Simulation summary

crystal & symmetry & method & density of states within about 0.4 eV of the Fermi energy [states/eV per atom] \\
\hline
Pd2Pt9V & P4/mmm & OFR2 & 1.312 \\
Pd5SbTi & P4/mmm & HSE06 & 0.388 \\